bare Al(111) surface, surface Al atom (bonded to 8 Al, and to O of the adsorbate; level with the adsorbate-free surface's top heavy atom) beside reacted W(CO)6 (split into C6O5W (on Al) and O (on Al)), at a coverage of 0.91/nm²; r2SCAN+rVV10 (remark: other products may be lower); shortest bond length Al-Al: 2.78 Å; longest bond length Al-Al: 2.89 Å; bond length Al-O (to the adsorbate): 1.83 Å